At the r2SCAN meta-GGA level, the (110) CuNiRu2 surface in #123 (9.0 Å thin film) shows a mean nearest-neighbour distance of 2.501 Å, a film thickness t from the outermost nuclear positions of 7.178 Å and a minimum interatomic distance of 2.460 Å.
According to r2SCAN meta-GGA, the (100) TaHfGe surface in #129 (9.5 Å thin film) has a mean nearest-neighbour distance of 2.733 Å, a film thickness t from the outermost nuclear positions of 7.832 Å and a minimum interatomic distance of 2.707 Å.
At the r2SCAN meta-GGA level, the (110) CuLaCa2 surface in #99 (7.6 Å thin film) shows a mean nearest-neighbour distance of 3.178 Å, a film thickness t from the outermost nuclear positions of 5.445 Å and a minimum interatomic distance of 2.916 Å.
At the r2SCAN meta-GGA level, the (110) surface of BaPdCuGa2 in P4/nmm (10.9 Å film) shows a mean nearest-neighbour distance of 2.656 Å, a film thickness t from the outermost nuclear positions of 9.062 Å and a minimum interatomic distance of 2.418 Å.
At the r2SCAN meta-GGA level, the (11-20) CuLiNaF6 surface in #149 (7.5 Å thin film) shows a mean nearest-neighbour distance of 1.874 Å, a film thickness t from the outermost nuclear positions of 6.910 Å and a minimum interatomic distance of 1.745 Å.
According to r2SCAN meta-GGA, the (010) Hf2Se3 surface in #15 (16.7 Å thin film) has a mean nearest-neighbour distance of 2.595 Å, a film thickness t from the outermost nuclear positions of 15.35 Å and a minimum interatomic distance of 2.469 Å.
According to r2SCAN meta-GGA, the (101) NbTi4Ge3 surface in #140 (11.3 Å thin film) has a mean nearest-neighbour distance of 2.613 Å, a film thickness t from the outermost nuclear positions of 10.09 Å and a minimum interatomic distance of 2.563 Å.
According to r2SCAN meta-GGA, the (101) AlCuCr surface in #129 (8.3 Å thin film) has a mean nearest-neighbour distance of 2.383 Å, a film thickness t from the outermost nuclear positions of 7.359 Å and a minimum interatomic distance of 2.164 Å.
At the r2SCAN meta-GGA level, the (11-20) surface of Sr2LaRh in R3m (10.4 Å film) shows a mean nearest-neighbour distance of 2.874 Å, a film thickness t from the outermost nuclear positions of 9.367 Å and a minimum interatomic distance of 2.519 Å.
According to DFT (PBEsol), the (110) PdPt2Fe3 surface in #123 (7.6 Å thin film) has a mean nearest-neighbour distance of 2.587 Å, a film thickness t from the outermost nuclear positions of 5.717 Å and a minimum interatomic distance of 2.552 Å.
At the r2SCAN meta-GGA level, the (001) PtIr2Ge4 surface in #12 (11.3 Å thin film) shows a mean nearest-neighbour distance of 2.428 Å, a film thickness t from the outermost nuclear positions of 8.895 Å and a minimum interatomic distance of 2.371 Å.
At the r2SCAN meta-GGA level, the (110) surface of Zr2TaFe in P4mm (4.4 Å film) shows a mean nearest-neighbour distance of 2.569 Å, a film thickness t from the outermost nuclear positions of 2.214 Å and a minimum interatomic distance of 2.374 Å.